[LAK ΔSCF on r2SCAN geometries] amorphous In-Ga mixed oxide with a molar In-to-Ga ratio of 1:5, Ga atom (with a share of the trapped electrons; neighbours O at 1.86, 1.88 and 1.92 Å; nearest metal Ga at 2.59 Å; 1.59 Å from the defect) at an O vacancy (charge 0; the missing O was bonded to 3 Ga; nearest metals Ga at 1.4 Å, Ga at 1.6 Å, Ga at 2.8 Å, Ga at 3.2 Å and Ga at 3.4 Å) (remark: not checked against measurements; a learned potential made the glass): core-level Ga 2p binding-energy shift (relative to its element's mean in the defect-free film) = -0.55 eV
[rev-vdW-DF2] adlayer of ZrCp on Al-terminated D023-ZrAl3(110), 1.47 nm² cell (remark: a forced packing, past saturation): work function (4.8 per nm²) = 3.28 eV, mean Bader charge per adsorbate (4.8 per nm²) = 0.39 e, work function (5.4 per nm²) = 3.12 eV, mean Bader charge per adsorbate (5.4 per nm²) = 0.30 e